Calculated properties

| formula | space group | method | E_form [eV per atom] |
|---|---|---|---|
| Sn2Ge3 | C2/m | PBE | 0.03 |